At the GGA-PBEsol level, the (10-10) surface of Ca3N2 (space group R-3c) (7.1 Å film) shows a surface energy per unit area of 0.9 J/m².
According to HSE06 hybrid DFT, the Sc₂Ni₆Si(0001) surface (space group P-3m1) (10.6 Å thick film) (remark: doubtful: it includes the strain energy of another functional's geometry) has a surface energy per unit area of 1.5 J/m².